Simulation summary

crystal; space group; system; method; remark; result; observed
NiBr2; -; sheet; PBE+D3(BJ); -; magnetic moment per atom 0.67 μ_B/atom; -
CrFeTe2; Pmmn; 2 + 2 superlattice; SevenNet-l3i5 (machine-learned potential); -; "G_VRH 26.04 GPa; E_VRH 68.75 GPa; Poisson's ratio (Voigt–Reuss–Hill average) 0.320; speed of sound (longitudinal, polycrystalline) 3.731 km s⁻¹; transverse sound velocity v_t of the polycrystalline aggregate 1.920 km s⁻¹; elastic-constant Debye temperature T_D 230.8 K"; -
rhombohedral LiCuTa2O6; R32; 1/1 superlattice; PBEsol; -; "crystallographic density D_x 8.166 g/cm³; average nearest-neighbor distance ⟨d_NN⟩ 1.969 Å; lattice constant a 5.173 Å; c-axis length 13.91 Å; avg. distance from Li to its 3 NNs 1.950 Å; avg. distance from Cu to its 3 NNs 1.981 Å"; -
BiSbTe3; -; sheet, two monolayers stacked with a 180° twist, tellurium above tellurium; PBE+D3(BJ); -; computed band gap 0.64 eV; -
wurtzite GaAs; P63mc; -; PBE+D3; -; directionally averaged hole effective mass (harmonic mean) 0.100 m0; GaAs (F-43m): hole mass 0.48 m_e (density-of-states)
rock-salt SrSe; -; -; AM05; -; directionally averaged hole effective mass (harmonic mean) 0.420 m0; -
monoclinic HfZrS2TeSe; Pm; 1/1 superlattice; PBE; -; density of states within about 0.4 eV of the Fermi energy 0.154 states/eV per atom; -
monoclinic PbSiSnGe; Pm; 1/1 superlattice; TPSS; doubtful: it includes the strain energy of another functional's geometry; enthalpy of formation 0.29 eV atom⁻¹; -
Ta2SiS2; -; sheet, parallel-stacked bilayer, S on top of Si; PBE+D3(BJ); -; vacuum work function 5.09 eV; -
PtO2; -; sheet, two monolayers stacked with a 180° twist, oxygen above oxygen; PBE+D3(BJ); -; "lattice constant a 3.139 Å; average nearest-neighbor distance ⟨d_NN⟩ 2.046 Å; thickness d from the bottommost to the topmost atom 6.753 Å; centre-to-centre interlayer spacing 4.853 Å"; -
HfSTe; -; sheet; SCAN; -; density of states within about 0.2 eV of the Fermi energy 0.154 states/eV per atom; -
hexagonal TaInS2; P-6m2; -; WC; -; computed band gap 0.00 eV; -
EuSrAgAuAs2; P3m1; 1 + 1 superlattice; PET-OMat-S (machine-learned potential); -; enthalpy of formation -0.86 eV atom⁻¹; -
orthorhombic MnFeCo6; Pmm2; 1/1 superlattice; PBE; doubtful; "crystallographic density D_x 8.859 g/cm³; average nearest-neighbor distance ⟨d_NN⟩ 2.465 Å; lattice constant a 2.490 Å; b lattice parameter 4.024 Å; c-axis length 8.689 Å; avg. distance from Fe to its 12 NNs 2.495 Å"; -
hexagonal HfSiC2; P63mc; -; MACE-MPA-0+D3(BJ) (machine-learned potential); -; K_0 168 GPa; -
Re2SSeTe2; P3m1; -; LDA; -; computed band gap 0.00 eV; -
VS2; -; sheet, two monolayers stacked with a 180° twist, sulfur above sulfur; LDA; doubtful; adhesion energy between the two layers 0.165 J/m^2; -
ZrTiSiGe; Pm; -; r2SCAN; -; enthalpy of formation -0.81 eV atom⁻¹; -
monoclinic In2AlGaAs4; Pm; 3/3 superlattice; PBEsol; -; computed band gap 0.23 eV; -
GaBP2O8; P-4; 1 + 1 superlattice; SevenNet-0+D3(BJ) (machine-learned potential); -; enthalpy of formation -2.24 eV atom⁻¹; -
VTe2; -; sheet, two monolayers stacked with a 180° twist, tellurium over hollow sites; rev-vdW-DF2; -; computed band gap 0.00 eV; -
rutile TiO2; P42/mnm; -; PBE0; -; computed band gap 4.02 eV; band gap 3.05 eV (rutile, crystalline)
A15 Nb3Pt; Pm-3n; -; r2SCAN; -; density of states within about 0.4 eV of the Fermi energy 1.052 states/eV per atom; -
trigonal Cd2Zn2Se2TeS; P3m1; 2/2 superlattice; HSE06@PBE; -; computed band gap 1.16 eV; -